WC predicts that an indium substitutional on germanium (In(Ge)) in tetragonal Sr₂Cu₃Ga₄Ge (P4̄m2, #115) (substituted fraction x = 1/4) (remark: doubtful: it includes the strain energy of another functional's geometry) has a ΔE_sub of 0.18 eV.

DFT-PBEsol gives a rhenium substitutional on iron (Re(Fe)) in cubic Be₄FeSi (F4̄3m, #216) (substituted fraction x = 1/8) a ΔE_sub of 0.79 eV.

DFT-r2SCAN predicts that a silicon substitutional on gallium (Si(Ga)) (site 1 of 3) in tetragonal Sr₂Ir₃PtGa₄ (P4̄m2, #115) (substituted fraction x = 1/16) has a ΔE_sub of -0.44 eV.

r2SCAN+SOC gives a tellurium substitutional on sulfur (Te(S)) in cubic PdAsS (P2₁3, #198) (substituted fraction x = 1/8) (remark: doubtful: it includes the strain energy of another functional's geometry) a ΔE_sub of 0.77 eV.

SevenNet-0 (machine-learned potential) predicts that Zn substituting for In (site 3 of 5) in In5AlN5As (P1) (1 in 10) has a ΔE_sub of 0.35 eV.

r2SCAN+rVV10 predicts that N substituting for O (2-fold site) in Li2SO4 (Cmcm) (1 in 24) has a ΔE_sub of 4.98 eV.

DFT-r2SCAN gives an arsenic substitutional on germanium (As(Ge)) in hexagonal Ti₄AlGeC₂ (P6̄m2, #187) (substituted fraction x = 1/4) a ΔE_sub of -0.27 eV.

DFT (LDA) gives Re substituting for Sn in Sr2SnO4 (P42/ncm) (1 in 4) (remark: doubtful: it includes the strain energy of another functional's geometry) a ΔE_sub of 1.22 eV.

GAM gives a platinum substitutional on silver (Pt(Ag)) in tetragonal Y₂RuAgC (P4/mmm, #123) (substituted fraction x = 1/6) (remark: doubtful: it includes the strain energy of another functional's geometry) a ΔE_sub of -1.14 eV.

optB88-vdW predicts that a tantalum substitutional on niobium (Ta(Nb)) in hexagonal YNbN₂ (P6₃/mmc, #194) (substituted fraction x = 1/8) (remark: doubtful: it includes the strain energy of another functional's geometry) has a ΔE_sub of 0.02 eV.

DFT-HSE06 predicts that a niobium substitutional on titanium (Nb(Ti)) in tetragonal TiTaSn₄ (I4/mcm, #140) (substituted fraction x = 1/4) has a ΔE_sub of 0.50 eV.

SevenNet-0 (machine-learned potential) gives a mercury substitutional on aluminum (Hg(Al)) in delafossite AgAlO₂ (R3̄m, #166) (substituted fraction x = 1/7) a ΔE_sub of 8.57 eV.

r2SCAN+D3(BJ) predicts that Li substituting for Si in 3C-SiC (F-43m) (1 in 27) has a ΔE_sub of 5.52 eV.

AM05 gives an iron substitutional on cobalt (Fe(Co)) (12-fold site) in gamma′-Co₄N (substituted fraction x = 1/32) (remark: doubtful: it includes the strain energy of another functional's geometry) a ΔE_sub of -0.32 eV.

DFT-r2SCAN predicts that C substituting for P (site 1 of 4) in In2PAs (R3m) (1 in 12) has a ΔE_sub of 3.50 eV.

r2SCAN+SOC predicts that a strontium substitutional on vanadium (Sr(V)) in CsCl-type VRu (substituted fraction x = 1/16) (remark: doubtful: it includes the strain energy of another functional's geometry) has a ΔE_sub of 3.57 eV.

DFT-r2SCAN predicts that a molybdenum substitutional on chromium (Mo(Cr)) (site 3 of 3) in trigonal Ba₅Cr₅O₁₄ (P3̄m1, #164) (substituted fraction x = 1/5) (remark: not the ground state; doubtful) has a ΔE_sub of 0.62 eV.

DFT-r2SCAN gives a gallium substitutional on germanium (Ga(Ge)) in α-cristobalite GeO₂ (substituted fraction x = 1/8) a ΔE_sub of 2.32 eV.

MS-B86bl predicts that a zirconium substitutional on scandium (Zr(Sc)) (site 2 of 3) in trigonal Sc₃HfC₂Sb₂ (P3m1, #156) (substituted fraction x = 1/12) (remark: doubtful: it includes the strain energy of another functional's geometry) has a ΔE_sub of -0.18 eV.

r2SCAN+rVV10 gives a selenium substitutional on sulfur (Se(S)) in triclinic RhSnS (P1̄, #2) (substituted fraction x = 1/12) a ΔE_sub of 0.33 eV.

optB88-vdW predicts that In substituting for Sn in NbSnS2Se2 (P-3m1) (1 in 4) has a ΔE_sub of 0.00 eV.

BEEF-vdW predicts that a calcium substitutional on copper (Ca(Cu)) in orthorhombic SrCu₂O₃ (Cmmm, #65) (substituted fraction x = 1/12) (remark: doubtful: it includes the strain energy of another functional's geometry) has a ΔE_sub of -3.86 eV.

DFT-r2SCAN predicts that a silicon substitutional on aluminum (Si(Al)) in tetragonal Y₃ZnAl₂ (P4/mmm, #123) (substituted fraction x = 1/8) has a ΔE_sub of -0.12 eV.

DFT-PBEsol predicts that a strontium substitutional on calcium (Sr(Ca)) (8-fold site) in triclinic Ca₃RhZn₃ (P1̄, #2) (substituted fraction x = 1/12) has a ΔE_sub of 0.22 eV.

DFT-HSE06 predicts that a selenium substitutional on sulfur (Se(S)) in orthorhombic AgCuS (Cmcm, #63) (substituted fraction x = 1/8) (remark: doubtful: it includes the strain energy of another functional's geometry) has a ΔE_sub of 0.11 eV.

mBEEF gives a germanium substitutional on antimony (Ge(Sb)) in tetragonal ScSbO₄ (I4₁md, #109) (substituted fraction x = 1/4) (remark: doubtful: it includes the strain energy of another functional's geometry) a ΔE_sub of 1.82 eV.

DFT-r2SCAN predicts that a silicon substitutional on gallium (Si(Ga)) in tetragonal Na₃GaI₄ (I4/mmm, #139) (substituted fraction x = 1/4) has a ΔE_sub of 2.95 eV.

DFT-r2SCAN predicts that an arsenic substitutional on niobium (As(Nb)) in β-Nb₂C (P3̄1m, #162) (substituted fraction x = 1/18) has a ΔE_sub of 3.47 eV.

rVV10 gives P substituting for S (next to 1 Mo and 2 Re) in NbMo2ReS8 (Pmm2) (1 in 16) a ΔE_sub of 0.34 eV.

DFT-PBEsol predicts that an iodine substitutional on chlorine (I(Cl)) in monoclinic CaYO₂Cl (C2/m, #12) (substituted fraction x = 1/6) has a ΔE_sub of 1.06 eV.

DFT-PBEsol gives a silicon substitutional on arsenic (Si(As)) in monoclinic LiSeAsS (Cm, #8) (substituted fraction x = 1/8) (remark: doubtful: the cell's symmetry or starting geometry may have kept it from a lower structure) a ΔE_sub of -0.23 eV.

SevenNet-0 (machine-learned potential) predicts that a scandium substitutional on yttrium (Sc(Y)) in orthorhombic SrYCuS₃ (Cmcm, #63) (substituted fraction x = 1/6) has a ΔE_sub of 0.45 eV.